Crystal & Space group & Case & Method & Remark & Result \\
\hline
slab model of the antipolar orthorhombic Pbca Hf0.5Zr0.5O2 (211) surface (free-standing, 5 cation layers) & - & indexed on a 10.0 × 5.2 × 5.1 Å cell, Hf and Zr in alternate planes, in-plane lattice relaxed, with areas as cut, bare & r²SCAN on r²SCAN+rVV10 geometries & not checked against measurements & E_surf (mean of both faces) 1.28 J/m^2; relative energy ΔE referenced to monoclinic P21/c bulk 400.4 meV per cation; bulk energy of the parent phase with respect to monoclinic P21/c bulk 40.9 meV per cation; absolute vacuum-level difference between the two surfaces 0.06 eV \\
reaction Hf(NH2)Cp2Cl* → HfCp2Cl* + NH2* on Hf/N-terminated HfN(100) & - & - & rev-vdW-DF2 & - & hafnium-nitrogen distance in the activated complex (bond being broken) 2.94 Å; abs(ν_imag) at the TS, rigid slab 191 1/cm; net adsorbate charge at the transition state from Bader analysis -1.50 e; change in forward activation energy on including zero-point energy -0.07 eV \\
pristine (101) face of TiO2 in the anatase structure & - & ordered monolayer of the thiol C6HF5S (R-SH → RS* + H*, R = pentafluorophenyl, H* on a surface anion), 3.45 molecules per nm², 2 per cell & r²SCAN+rVV10 on rev-vdW-DF2 geometries & this kind of calculation missed its lab check; such changes were mostly too negative & ΔΦ (vacuum level shift, no band bending) 0.90 eV \\
polar orthorhombic (Pca21) HfO2 with Al on 3.12% of the cation sites and V on 3.12% of the cation sites & - & stress-free, one quasi-random Hf30AlVO64 cell, uniform polarization reversal with oxygen crossing the cation planes, through Pbcm & r²SCAN+rVV10 & not checked against measurements & ferroelectric switching barrier 154.7 meV per formula unit; energy of the switched state relative to the initial state, with the dopant sites unchanged -2.9 meV per formula unit; P_s along c (ΔP/2) 74.8 μC/cm2 \\
GaN(0001) with 75 % Cl coverage relative to top-layer Ga & - & etch step *GaCl + HF(g) → *GaCl-F + H (on 1 N) (HF splitting its H-F bond), at a site where one Ga atom starts bonded to N at 1.94, N at 1.95, N at 1.97, Cl at 2.17 Å, 1.05 nm² cell & rev-vdW-DF2//r²SCAN+rVV10 & not checked against measurements; a barrierless path may exist; a higher saddle may lie on the way; the polar slab has an unscreened field; the saddle covers only a later part of the step; the saddle covers only part of the step & activation barrier in the reverse direction 0.54 eV \\
conversion of 5 TiF4 and 32 SiHCl3 gas molecules into one formula unit of solid Ti5Si3 plus 9 SiCl4, 20 SiCl3F and 16 H2 in the gas phase & - & - & ωB97M-V with measured sublimation enthalpies and rev-vdW-DF2's formation energy of the solid & this method missed its lab check & 298 K reaction enthalpy -7.82 eV \\
reaction Co(tmeda)Cl2* → Co(CH3N(CH2)CH2CH2N(CH3)CH3)Cl2* + H* on Si-terminated CoSi2(111) precovered with 5.4 CH3 per nm² & - & 1.49 nm² cell, tmeda: tetramethylethylenediamine & rev-vdW-DF2 & the surface itself rearranges & carbon-hydrogen distance in the activated complex (bond being broken) 2.19 Å; abs(ν_imag) at the TS, rigid slab 87 1/cm; net adsorbate charge at the transition state from Bader analysis -1.08 e; change in forward activation energy on including zero-point energy -0.13 eV \\
amorphous Ta2O5 with 4.7 OH per nm² & - & surface Ta atom (bonded to 5 O, and to Cl of the adsorbate; 1.9 Å below the adsorbate-free surface's top heavy atom) beside intact adsorbed HfCl4, coverage 0.79 per nm² & r²SCAN ΔSCF on r²SCAN+rVV10 geometries & its lab check passed, but had no case like this; one small patch, and a learned potential made the glass; the surface is metastable, as it has a lower form; its calibration, in a metal, may not carry over; less sure for a transition metal in a compound & Ta 4f7/2 binding energy (referenced to the vacuum level of the adsorbate-free surface, calibrated to one measured line) 31.05 eV \\
Ni2Si & Pnma & free-standing 1.05 nm diameter [010] nanowire, 30 atoms per repeat, as Ni20Si10, 300 K, current along the wire & RPBE on rescaled r²SCAN geometries & not checked against measurements; functionals differ widely on its moments; its moments gain little, and may vanish with more k-points & ballistic quantum conductance at ΔE_F = -0.2 eV 6.14 G₀; ballistic quantum conductance at ΔE_F = -0.1 eV 6.80 G₀; ballistic quantum conductance at ΔE_F = +0.1 eV 6.16 G₀; ballistic quantum conductance at ΔE_F = +0.2 eV 8.11 G₀ \\
bare α-quartz SiO2(0001) reconstructed into surface Si–O–Si bridges & - & etch step (*O)2SiF2 + HF(g) + NH3(g) → (*O)SiF3 + *OH + NH3(g) (HF breaking the Si-O back bond, with NH3 as the proton's relay; once the site has reacted with 2 HF), 1.44 nm² cell & r²SCAN+rVV10 & the saddle covers only a later part of the step & Si-F distance at the transition state (a bond that the reaction forms) 1.58 Å; N-H distance at the transition state (a bond that the reaction forms) 1.01 Å; O-H distance at the transition state (a bond that the reaction forms) 1.10 Å; scissile F–H bond length in the transition structure 2.44 Å; scissile N–H bond length in the transition structure 1.42 Å; scissile Si–O bond length in the transition structure 2.35 Å \\
amorphous In-Ga oxide (In:Ga = 1:2) & - & O atom (bonded to 3 Ga; 2.96 Å from the defect) at an O vacancy (charge 0; the missing O was bonded to 1 In and 2 Ga; nearest metals Ga at 1.5 Å, In at 1.9 Å, Ga at 2.4 Å, In at 3.2 Å and Ga at 3.6 Å) & r²SCAN & such values missed their lab check; a learned potential made the glass & ¹⁷O quadrupolar coupling constant C_Q 4.46 MHz; quadrupolar asymmetry 0.47 \\
initially bare Mo(110), then modified (added H: 14.3 per nm²) & - & recoil ejection of H from the surface, kick along the outward normal to the H atom, which has 3 H-Mo bonds to the surface and is outermost, 0.84 nm² cell at 0 K, one trajectory after a recoil of 3.303 eV & r²SCAN molecular dynamics & - & site-projected magnetic moment of the H (atomic spheres) at 2.2 fs 0.00 μ_B; site-projected magnetic moment of the H (atomic spheres) at 4.77 fs 0.00 μ_B; site-projected magnetic moment of the H (atomic spheres) at 8.28 fs 0.00 μ_B; site-projected magnetic moment of the H (atomic spheres) at 12.55 fs 0.32 μ_B; site-projected magnetic moment of the H (atomic spheres) at 21.03 fs 0.36 μ_B \\